Crystal  Space group  System  Functional  Remark  Result
La3ScO6  Amm2  substitutional F impurity at the O site (F_{O}) (next to 2 Sc), 1 in 18  r2SCAN  -  net spin moment of the cell 1 μB; largest spin moment on one atom 0.093 μB
LiB6C  Amm2  neutral B-site vacancy (V_{B}) (site 2 of 5), 64-atom cell  rev-vdW-DF2  -  net spin moment of the cell 0.934 μB; largest spin moment on one atom 0.291 μB
Mg2SiO4  Fd-3m  Zn substituting for Si, 1 in 8  mBEEF  -  net spin moment of the cell 2 μB; largest spin moment on one atom 0.279 μB
ε-indium monoselenide  -  substitutional Be impurity at the Se site (Be_{Se}) (site 2 of 2), 1 in 16  r²SCAN+rVV10  doubtful  net spin moment of the cell 0.222 μB; largest spin moment on one atom 0.058 μB
alumina (Al2O3)  Pbcn  substitutional Cd impurity at the Al site (Cd_{Al}), 1 in 16  optB88-vdW+U+SOC  -  net spin moment of the cell 0.998 μB; largest spin moment on one atom 0.174 μB; largest orbital moment on one atom, in size 0.009 μB
magnesium peroxide (MgO2)  Pa-3  substitutional Ru impurity at the Mg site (Ru_{Mg}), 1 in 8  PBEsol  -  net spin moment of the cell 2 μB; largest spin moment on one atom 0.882 μB
CdSbO3  R3  neutral F interstitial (F_{i}), 30-atom cell  TASK  doubtful  net spin moment of the cell 0.154 μB; largest spin moment on one atom 0.043 μB
La3CuSiS7  P6_3  substitutional As impurity at the S site (As_{S}) (site 3 of 3), 1 in 28  PBEsol  -  net spin moment of the cell 1 μB; largest spin moment on one atom 0.264 μB
anticotunnite lithium oxide  -  substitutional Cr impurity at the Li site (Cr_{Li}) (3-fold site), 1 in 32  PBEsol  -  net spin moment of the cell 5 μB; largest spin moment on one atom 3.518 μB
LiVN2  I-42d  neutral vanadium antisite on the Li site, 40-atom cell  HLE17  -  net spin moment of the cell 0.003 μB; largest spin moment on one atom 1.752 μB
Ca4SmB3O10  Cm  neutral O vacancy (site 6 of 6), 36-atom cell  r2SCAN  -  net spin moment of the cell 10 μB; largest spin moment on one atom 4.988 μB
Fr5CuO2Po  P4/mmm  Cl substituting for Po, 1 in 4  PBEsol  doubtful: the moment doesn't fit the electron count, so bands are partly filled on this k-mesh  net spin moment of the cell 0.751 μB; largest spin moment on one atom 0.005 μB
YbMnSb2  P4/nmm  neutral Mn-on-Sb antisite (4-fold site), 32-atom cell  PBEsol  doubtful: the moment doesn't fit the electron count, so bands are partly filled on this k-mesh  net spin moment of the cell 3.612 μB; largest spin moment on one atom 3.348 μB
Cs3TeO4F  P-43m  neutral Te-site vacancy (V_{Te}), 36-atom cell  PBEsol  -  net spin moment of the cell 6 μB; largest spin moment on one atom 1.379 μB
InGa2N2As  P3m1  neutral Ga-site vacancy (V_{Ga}) (next to 4 N), 48-atom cell  HSE06  doubtful  net spin moment of the cell 0.500 μB; largest spin moment on one atom 0.135 μB
NaLiTe  P-62m  substitutional I impurity at the Te site (I_{Te}) (next to 6 Li and 3 Na), 1 in 9  PBEsol  doubtful  net spin moment of the cell 0.164 μB; largest spin moment on one atom 0.003 μB